First-principles data

When LiS [No. 2] is calculated with rev-vdW-DF2, the average volume per atom is 17.6 Å³ per atom.

When SnGe5Se5Te [No. 156] (under 0.5 GPa pressure) is calculated with DFT-r2SCAN, the average volume per atom is 24.7 Å³ per atom.

When SbPS [No. 1] is calculated with optB88-vdW, the average volume per atom is 27.6 Å³ per atom.

When Y2AgSn [No. 123] is calculated with DFT-r2SCAN, the average volume per atom is 25.3 Å³ per atom.

When InGa3AlP5 [R3m] is calculated with DFT-PBEsol, the average volume per atom is 21.2 Å³ per atom.

When Se2O [No. 5] is calculated with MACE-MPA-0+D3(BJ) (machine-learned potential), the average volume per atom is 24.1 Å³ per atom.

We ran DFT (LDA) on RhNbO4 [No. 109] and found that its average volume per atom is 11.0 Å³ per atom.

When ordered Ba0.5Sr0.5HfO3 [No. 44] is calculated with MACE-MPA-0 (machine-learned potential), the average volume per atom is 14.4 Å³ per atom.

When ZrTi2CuN [No. 123] is calculated with DFT-HSE06, the average volume per atom is 14.5 Å³ per atom.

When NaLi2I3Br6 [No. 12] is calculated with DFT-HSE06, the average volume per atom is 33.7 Å³ per atom.

When MgSnO3 [No. 63] is calculated with MACE-MPA-0+D3(BJ) (machine-learned potential), the average volume per atom is 10.9 Å³ per atom.

When CuBS2 [I-42d] (+1% uniaxial strain along [110]) is calculated with DFT-PBEsol, the average volume per atom is 13.8 Å³ per atom.

We ran DFT-PBEsol on VAu4 [No. 12] and found that its average volume per atom is 16.4 Å³ per atom.

We ran DFT (LDA) on VPd2Ag [No. 123] and found that its average volume per atom is 14.2 Å³ per atom.

We ran rVV10 on TiP2O6F2 [P-3m1] (-0.75% biaxial strain in the (0001) plane) and found that its average volume per atom is 12.9 Å³ per atom.

When AlB3N4 [P-4m2] is calculated with DFT-PBEsol, the average volume per atom is 6.9 Å³ per atom.

When MnIrGa [No. 107] is calculated with PET-OMat-S (machine-learned potential) (remark: not the ground state), the average volume per atom is 13.2 Å³ per atom.

We ran PET-MAD-S 1.6 (machine-learned potential) on Au5Cu [No. 189] and found that its average volume per atom is 16.9 Å³ per atom.

We ran r2SCAN+SOC on ordered Hg0.5Zn0.5Se [No. 26] and found that its average volume per atom is 25.8 Å³ per atom.

We ran HISS+SOC on Ba2InPO6 [No. 225] and found that its average volume per atom is 12.0 Å³ per atom.

When RbLi5O6 [Imm2] is calculated with DFT-HSE06, the average volume per atom is 11.5 Å³ per atom.

When ZrNbMoCu [F-43m] is calculated with DFT-r2SCAN, the average volume per atom is 16.9 Å³ per atom.

When RbVCl6 [No. 148] is calculated with DFT-PBEsol, the average volume per atom is 25.4 Å³ per atom.

We ran PET-OMat-S (machine-learned potential) on MnFe2Co3 [No. 123] and found that its average volume per atom is 11.7 Å³ per atom.